We ran harmonic transition-state theory on RPBE//rev-vdW-DF2 on the reaction BC* → B* + C* on Ru(0001) and found that its log10 k_fwd (s⁻¹) at 200 °C is 3.3, its log10 k_fwd (s⁻¹) at 300 °C is 5.0, its log10 k_fwd (s⁻¹) at 400 °C is 6.2 and its log10 of the reverse reaction rate per site in s⁻¹ at unit coverages and 300 °C is 4.1.

We ran harmonic transition-state theory on rev-vdW-DF2 on the decomposition of surface-bound CH₂CH to surface-bound CH₂C and hydrogen adatom on Mo(111) (remark: this method missed its lab check on barriers) and found that its log10 k_fwd (s⁻¹) at 200 °C is 11.1, its log10 k_fwd (s⁻¹) at 300 °C is 11.5, its log10 k_fwd (s⁻¹) at 400 °C is 11.8 and its log10 of the reverse reaction rate per site in s⁻¹ at unit coverages and 300 °C is 6.1.

When the bond-breaking step that turns adsorbed COOH into adsorbed CO₂ plus hydrogen adatom on N/Ti-terminated TiN(100) is calculated with harmonic transition-state theory on RPBE//rev-vdW-DF2, the log10 k_fwd (s⁻¹) at 200 °C is -0.1, the log10 k_fwd (s⁻¹) at 300 °C is 2.0, the log10 k_fwd (s⁻¹) at 400 °C is 3.4 and the log10 of the reverse reaction rate per site in s⁻¹ at unit coverages and 300 °C is 3.6.

When Ir(CH₂CHCHCH₂)* + O* → Ir* + CH₂CHCHCH₂O* on Ir(211) is calculated with harmonic transition-state theory on rev-vdW-DF2 (remark: this method missed its lab check on barriers; the saddle is only one stage's, and another may be higher; a much lower path may exist; DFT didn't follow the whole path), the log10 of the forward reaction rate per site in s⁻¹ at unit coverages and 200 °C is -17.5, the log10 of the forward reaction rate per site in s⁻¹ at unit coverages and 300 °C is -12.3, the log10 of the forward reaction rate per site in s⁻¹ at unit coverages and 400 °C is -8.6 and the log10 of the reverse reaction rate per site in s⁻¹ at unit coverages and 300 °C is -4.8.

When *Ni(C₂H₅)Cl + *H → *NiCl + *C₂H₆ on Ni(111) is calculated with harmonic transition-state theory on optB88-vdW//rev-vdW-DF2 (remark: the same calculation in rev-vdW-DF2 missed its lab check on barriers; the saddle is only one stage's, and another may be higher; DFT didn't follow the whole path), the log10 of the forward reaction rate per site in s⁻¹ at unit coverages and 200 °C is 7.9, the log10 of the forward reaction rate per site in s⁻¹ at unit coverages and 300 °C is 8.9, the log10 of the forward reaction rate per site in s⁻¹ at unit coverages and 400 °C is 9.6 and the log10 of the reverse reaction rate per site in s⁻¹ at unit coverages and 300 °C is 9.5.

We ran harmonic transition-state theory on r2SCAN+rVV10//rev-vdW-DF2 on the reaction SiHOC(CH3)(CHC(CH3)(O))* → SiOC(CH3)(CHC(CH3)(O))* + H* on Si-terminated CoSi2(111) (remark: the same calculation in rev-vdW-DF2 missed its lab check on barriers) and found that its log10 k_fwd (s⁻¹) at 200 °C is 2.0, its log10 k_fwd (s⁻¹) at 300 °C is 4.0, its log10 k_fwd (s⁻¹) at 400 °C is 5.5 and its log10 of the reverse reaction rate per site in s⁻¹ at unit coverages and 300 °C is 3.7.

We ran harmonic transition-state theory on RPBE//rev-vdW-DF2 on the elementary step MoN(CO)₂* → MoN(CO)* + CO* on the Mo/N termination of β-Mo₂N(001) (remark: the barrier may be far too high, as the path may not begin at the reactant's lowest pose; the saddle is mainly another motion than the bond's breaking) and found that its log10 k_fwd (s⁻¹) at 200 °C is 2.6, its log10 k_fwd (s⁻¹) at 300 °C is 4.3, its log10 k_fwd (s⁻¹) at 400 °C is 5.5 and its log10 of the reverse reaction rate per site in s⁻¹ at unit coverages and 300 °C is 3.7.

We ran harmonic transition-state theory on r2SCAN+rVV10//rev-vdW-DF2 on Si₃H₈(a) + Cl(a) → SiH₃SiH₂SiH₂(a) + HCl(a) on TaSi₂(101̄2) (Si-terminated) (remark: the same calculation in rev-vdW-DF2 missed its lab check on barriers; only an estimate, as no saddle converged) and found that its log10 of the forward reaction rate per site in s⁻¹ at unit coverages and 200 °C is 8.0, its log10 of the forward reaction rate per site in s⁻¹ at unit coverages and 300 °C is 8.6, its log10 of the forward reaction rate per site in s⁻¹ at unit coverages and 400 °C is 9.1 and its log10 of the reverse reaction rate per site in s⁻¹ at unit coverages and 300 °C is 12.4.

We ran harmonic transition-state theory on optB88-vdW//rev-vdW-DF2 on the reaction CH3CH2CH2* → CH3CHCH2* + H* on Al/Co-terminated CoAl(110) (remark: the same calculation in rev-vdW-DF2 missed its lab check on barriers) and found that its log10 k_fwd (s⁻¹) at 200 °C is 10.9, its log10 k_fwd (s⁻¹) at 300 °C is 11.1, its log10 k_fwd (s⁻¹) at 400 °C is 11.3 and its log10 of the reverse reaction rate per site in s⁻¹ at unit coverages and 300 °C is 4.8.

We ran harmonic transition-state theory on rev-vdW-DF2 on the decomposition of surface-bound CH₃CH₂I to surface-bound CH₂CH₂I and hydrogen adatom on Rh(111) (remark: this method missed its lab check on barriers; a reactant or product has no intact minimum; further bonds break past the saddle) and found that its log10 k_fwd (s⁻¹) at 200 °C is 11.8, its log10 k_fwd (s⁻¹) at 300 °C is 12.0, its log10 k_fwd (s⁻¹) at 400 °C is 12.2 and its log10 of the reaction probability per gas-surface collision at 300 °C is 0.0.

We ran harmonic transition-state theory on optB88-vdW//rev-vdW-DF2 on the reaction SiH2OC(CH3)(CHC(CH3)(O))* → acac* + SiH2* on Cu(111) (acac: acetylacetonate) (remark: the same calculation in rev-vdW-DF2 missed its lab check on barriers) and found that its log10 k_fwd (s⁻¹) at 200 °C is 3.3, its log10 k_fwd (s⁻¹) at 300 °C is 4.9, its log10 k_fwd (s⁻¹) at 400 °C is 6.0 and its log10 of the reverse reaction rate per site in s⁻¹ at unit coverages and 300 °C is 11.0.

We ran harmonic transition-state theory on r2SCAN+rVV10//rev-vdW-DF2 on the bond-breaking step that turns adsorbed CNH into adsorbed CN plus hydrogen adatom on Ni/Si-terminated NiSi(111) (remark: the same calculation in rev-vdW-DF2 missed its lab check on barriers) and found that its log10 k_fwd (s⁻¹) at 200 °C is 1.7, its log10 k_fwd (s⁻¹) at 300 °C is 3.7, its log10 k_fwd (s⁻¹) at 400 °C is 5.1 and its log10 of the reverse reaction rate per site in s⁻¹ at unit coverages and 300 °C is 0.8.

When the elementary step CHNH₂* + * → NH₂* + CH* on Si-terminated NiSi₂(111) is calculated with harmonic transition-state theory on RPBE//rev-vdW-DF2, the log10 k_fwd (s⁻¹) at 200 °C is 0.1, the log10 k_fwd (s⁻¹) at 300 °C is 2.2, the log10 k_fwd (s⁻¹) at 400 °C is 3.8 and the log10 of the reverse reaction rate per site in s⁻¹ at unit coverages and 300 °C is -1.9.

We ran harmonic transition-state theory on optB88-vdW//rev-vdW-DF2 on SiClI₃(ads) → SiI₃(ads) + Cl(ads) on Si-terminated tetragonal WSi₂(112) (remark: the same calculation in rev-vdW-DF2 missed its lab check on barriers; an adsorbate has partly split) and found that its log10 k_fwd (s⁻¹) at 200 °C is 8.9, its log10 k_fwd (s⁻¹) at 300 °C is 9.5 and its log10 k_fwd (s⁻¹) at 400 °C is 10.0.

We ran harmonic transition-state theory on RPBE//rev-vdW-DF2 on bond scission in COH* to give OH* and a carbon adatom on the Al-terminated (110) facet of γ-TiAl and found that its log10 k_fwd (s⁻¹) at 200 °C is 12.3, its log10 k_fwd (s⁻¹) at 300 °C is 12.4, its log10 k_fwd (s⁻¹) at 400 °C is 12.5 and its log10 of the reverse reaction rate per site in s⁻¹ at unit coverages and 300 °C is -0.3.

We ran harmonic transition-state theory on optB88-vdW//rev-vdW-DF2 on the reaction Ti(N(CH3)2)(Cp)* → Ti(N(CH3)2)* + (Cp)* on Si-terminated TiSi(210) (axes b < c < a) (remark: the same calculation in rev-vdW-DF2 missed its lab check on barriers) and found that its log10 k_fwd (s⁻¹) at 200 °C is -8.6, its log10 k_fwd (s⁻¹) at 300 °C is -4.7, its log10 k_fwd (s⁻¹) at 400 °C is -2.0 and its log10 of the reverse reaction rate per site in s⁻¹ at unit coverages and 300 °C is 6.5.

We ran harmonic transition-state theory on optB88-vdW//rev-vdW-DF2 on the elementary step cyclo[C(CH₃)CH₂CH₂CH₂CH₂]* → cyclo[C(CH₃)CH₂CH₂CH₂CH]* + H* over Si-terminated PtSi(011) (lattice parameters b < a < c) (remark: the same calculation in rev-vdW-DF2 missed its lab check on barriers) and found that its log10 k_fwd (s⁻¹) at 200 °C is 1.7, its log10 k_fwd (s⁻¹) at 300 °C is 3.7, its log10 k_fwd (s⁻¹) at 400 °C is 5.2 and its log10 of the reverse reaction rate per site in s⁻¹ at unit coverages and 300 °C is 0.9.

When the surface reaction Ru(OH)* + H* → Ru* + H₂O* on the Al-terminated RuAl(100) surface is calculated with harmonic transition-state theory on rev-vdW-DF2 (remark: this method missed its lab check on barriers; a lower path, on which other bonds change too, may exist), the log10 of the forward reaction rate per site in s⁻¹ at unit coverages and 200 °C is -0.7, the log10 of the forward reaction rate per site in s⁻¹ at unit coverages and 300 °C is 1.5, the log10 of the forward reaction rate per site in s⁻¹ at unit coverages and 400 °C is 3.1 and the log10 of the reverse reaction rate per site in s⁻¹ at unit coverages and 300 °C is 7.5.

When BN* dissociation to B* + N* over the Si-terminated C54-TiSi₂(111) slab is calculated with harmonic transition-state theory on r2SCAN+rVV10//rev-vdW-DF2 (remark: the same calculation in rev-vdW-DF2 missed its lab check on barriers; the surface itself rearranges; the barrier may be too low, as DFT didn't follow the whole path), the log10 k_fwd (s⁻¹) at 200 °C is -1.8, the log10 k_fwd (s⁻¹) at 300 °C is 0.8, the log10 k_fwd (s⁻¹) at 400 °C is 2.7 and the log10 of the reverse reaction rate per site in s⁻¹ at unit coverages and 300 °C is -0.1.

We ran harmonic transition-state theory on rev-vdW-DF2 on the reaction Al(MeCp)I* → Al(MeCp)* + I* on Al/Sc-terminated Al3Sc(111) (remark: this method missed its lab check on barriers; an adsorbate has partly split) and found that its log10 k_fwd (s⁻¹) at 200 °C is 11.8, its log10 k_fwd (s⁻¹) at 300 °C is 11.9 and its log10 k_fwd (s⁻¹) at 400 °C is 12.0.

When *AlH(CH₃)I → *AlH(CH₃) + *I on Al₃Ta(110) (Al-terminated) is calculated with harmonic transition-state theory on rev-vdW-DF2 (remark: this method missed its lab check on barriers), the log10 k_fwd (s⁻¹) at 200 °C is 8.4, the log10 k_fwd (s⁻¹) at 300 °C is 9.0, the log10 k_fwd (s⁻¹) at 400 °C is 9.5, the log10 of the reverse reaction rate per site in s⁻¹ at unit coverages and 300 °C is 11.2 and the log10 of the reaction probability per gas-surface collision at 300 °C is 0.0.

When *MoCl₅ → *MoCl₄ + *Cl on Mo₃Si(110) (Si-terminated) is calculated with harmonic transition-state theory on optB88-vdW//rev-vdW-DF2 (remark: the same calculation in rev-vdW-DF2 missed its lab check on barriers; the saddle has no imaginary mode on a rigid slab; it probably has a faster way to split), the log10 k_fwd (s⁻¹) at 200 °C is 11.3, the log10 k_fwd (s⁻¹) at 300 °C is 11.6, the log10 k_fwd (s⁻¹) at 400 °C is 11.8, the log10 of the reverse reaction rate per site in s⁻¹ at unit coverages and 300 °C is 7.3 and the log10 of the reaction probability per gas-surface collision at 300 °C is 0.0.

We ran harmonic transition-state theory on r2SCAN+rVV10//rev-vdW-DF2 on the bond-breaking step that turns adsorbed CH₃CH(CH₃)CH₃ into adsorbed CH₃C(CH₃)CH₃ plus hydrogen adatom on Hf/N-terminated HfN(100) (remark: the same calculation in rev-vdW-DF2 missed its lab check on barriers; the program warned about an electronic state) and found that its log10 k_fwd (s⁻¹) at 200 °C is -1.7, its log10 k_fwd (s⁻¹) at 300 °C is 0.7, its log10 k_fwd (s⁻¹) at 400 °C is 2.4, its log10 of the reverse reaction rate per site in s⁻¹ at unit coverages and 300 °C is -4.0 and its log10 of the reaction probability per gas-surface collision at 300 °C is -10.1.

When the fragmentation of surface-bound SiIOH into surface-bound OH and SiI on the silicon-terminated (101̄1) face of MoSi₂ in its hexagonal form is calculated with harmonic transition-state theory on rev-vdW-DF2 (remark: this method missed its lab check on barriers), the log10 k_fwd (s⁻¹) at 200 °C is 10.7, the log10 k_fwd (s⁻¹) at 300 °C is 11.1, the log10 k_fwd (s⁻¹) at 400 °C is 11.3 and the log10 of the reverse reaction rate per site in s⁻¹ at unit coverages and 300 °C is 8.5.